DFT results

In2Sn7 [P-31m], (0001) surface, 8.6 Å film; vdW-DF-cx; E_vac − E_F: 3.73 eV
Ti2NbB4 [Immm], (010) surface, 8.1 Å film; PBEsol; E_vac − E_F: 4.46 eV
PdRhSc2(110) [P4/mmm], 9.0 Å film; r2SCAN; E_vac − E_F: 3.85 eV
PtRu6Ta5(001) [Immm], 12.7 Å film; r2SCAN; E_vac − E_F: 4.74 eV
WIrO4 [Cmmm], (010) surface, 13.4 Å film; LDA; E_vac − E_F: 4.86 eV
IrY8Zn2(110) [C2/m], 4.8 Å film; N12; E_vac − E_F: 2.66 eV
As2La3P(001) [Immm], 19.3 Å film; HSEsol (remark: doubtful: this k-mesh is coarse for a metal); E_vac − E_F: 3.60 eV
ZrCuGa [F-43m], (110) surface, 12.5 Å film; HSE06; E_vac − E_F: 3.84 eV